First-principles data

When AgRuH2Cl8 (P-1) is calculated with r²SCAN+rVV10, the m_e* is 3.90 m0.
When AgCuF5 (P-1) is calculated with r2SCAN, the m_e* is 2.50 m0.